Calculated properties

According to PET-OMat-S+D3(BJ) (machine-learned potential), P substituting for Te (site 1 of 3) in Mo4Se5Te3 (P1) (1 in 6) has a ΔE$_{sub}$ of 0.3 eV.
At the r2SCAN level, V$_{\mathrm{Ga}}^{0}$ (site 4 of 5) in Ga7 Mg1 Sr2 (P$\bar{4}$m2) (simulation box of 30 atoms) shows an average outward breathing displacement of the defect's nearest neighbours of -0.163 Å and a maximum host-atom displacement of 0.189 Å.
According to PBEsol, ordered Ca$_3$Sn$_{0.75}$Si$_{0.25}$O (P4/mmm) (remark: doubtful: the cell and its end members may not have kept one structure) has an E$_{mix}$ (ref. Ca$_3$SiO and Ca$_3$SnO, both Pnma) of 2.840 meV/atom.
According to SCAN+rVV10, the (110) surface plane of trivanadium tetrasulfide (V$_3$S$_4$) (C2/m) (thickness t = 15.3 Å) (remark: not the ground state; doubtful) has an E$_{vac}$ − E$_F$ of 5.0 eV.
According to HSE06+BSE, a sheet of GeO (Imm2) (2 layers) has an E$_b$ (lowest direct exciton) of 1.087 eV and a photon energy of the first optically allowed exciton resonance of 2.662 eV.
According to HSE06, a substitutional vanadium impurity in germanium (Ge) (P$\bar{3}$m1) (substitution level 1/36) (remark: doubtful: the moment doesn't fit the electron count, so bands are partly filled on this k-mesh) has a calculated largest spacing between adjacent energy levels near the Fermi level of 0.464 eV, a calculated energy of the lowest unoccupied state relative to the highest occupied state of 0.000 eV, a M$_{tot}$ per cell of 2.5 μB and a maximum local spin moment of 2.185 μB.
At the r2SCAN level, L12 MgPt$_3$ (311) (thickness t = 10.6 Å) shows a density of states N(E) averaged over approximately E$_F$ ± 0.2 eV of 0.762 states/eV per atom.
According to LDA, Pd1 Pt1 Si2 (010) (Pmc2$_1$) (thickness t = 18.0 Å) (remark: doubtful: it includes the strain energy of another functional's geometry) has a γ$_{surf}$ of 2.5 J m-2.
According to r2SCAN, Fe1 Pd1 Pt4 (110) (P4/mmm) (thickness t = 3.9 Å) (remark: doubtful) has a γ$_{surf}$ of 2.1 J m-2.
At the r2SCAN level, Ga4 La1 Ni1 Ru2 (10$\bar{1}$0) (R$\bar{3}$m) (thickness t = 6.0 Å) shows a γ$_{surf}$ of 1.7 J m-2.
At the r2SCAN level, Ag1 S4 Sn2 Y1 (P2/m) (remark: doubtful) shows a direction-averaged hole mass m$_h$ (harmonic mean) of 0.290 m0.
At the SG4 level, Mo4 Zr1 (100) (I4/m) (thickness t = 7.2 Å) shows a calculated bandgap energy of 0.0 eV.
At the rVV10 level, Al1 Ge1 Te3 (P$\bar{3}$1m) shows a m$_e$* of 0.08 m0.
According to HSE06, a two-dimensional crystal of Bi3 Ga2 Sb1 Te9 (Cm) (thickness of 2 layers) has a calculated direct gap E$_g$,dir of 0.920 eV.
According to TASK, a two-dimensional crystal of Ca2 Cd1 I6 (C2/m) (thickness of 3 layers) has a valence band maximum below the vacuum level of 7.1 eV.
At the r2SCAN level, zirconium(IV) selenide (ZrSe$_2$) (C2/m) shows a volume of 22 Å^3/atom.
At the PET-MAD-S 1.6 (machine-learned potential) level, Ag$_{\mathrm{Na}}$ (site 1 of 2) in Cd1 Cl6 Na2 Pb1 (R3) (substitution level 1/8) shows a ΔE$_{sub}$ of 3.0 eV.
According to PBEsol, Cu3 Ni1 Se4 (P$\bar{4}$3m) has a highest Γ-point phonon frequency of the simulation cell of 235.3 cm⁻¹, a Poisson's ratio from the Hill-averaged bulk and shear moduli of 0.301, a longitudinal acoustic velocity (polycrystalline average) of 2.752 km/s, a speed of sound (shear waves, polycrystal) of 1.468 km/s and an elastic Debye temperature θ$_D$ of 183.0 K.
According to PBEsol, O4 Sn1 Zr1 (110) (C2/c) (thickness t = 9.2 Å) has a γ$_{surf}$ of 1.3 J m-2.
According to LDA, a two-dimensional crystal of O3 Sn2 Zn1 (Pmn2$_1$) (1 layer thick) has a calculated bandgap energy of 2.1 eV.
According to PET-OMat-S (machine-learned potential), V$_{\mathrm{Mo}}^{0}$ (site 1 of 3) in Al10 Cu1 Mo4 Ni1 (Pmmm) (32-atom host supercell, chemical potentials taken from the elemental phases) has an E$_f$ of 1.6 eV.
According to PBEsol+DMFT, Ge2 Mn1 (101) (I4/mcm) (thickness t = 13.2 Å) has a highest long-lived on-site d-electron moment in the paramagnetic (PM) phase of 2.986 μB and a largest equal-time local magnetic moment of any d shell of 3.248 μB.
According to PBEsol, Cu$_{\mathrm{Ag}}^{0}$ (5-fold site) in Ag3 Cu1 La2 Sn4 (P$\bar{4}$m2) (simulation box of 30 atoms) has a density of states N(E) averaged over approximately E$_F$ ± 0.4 eV of 0.395 states/eV per atom.
According to BEEF-vdW, a film, in (110) orientation, of Ag1 Ir2 Mg3 (thickness: approx. 11 Å, indexing: ordered cell, substitution: Cu for outermost Ag) has a density of states N(E) averaged over approximately E$_F$ ± 0.2 eV of 0.427 states/eV per atom.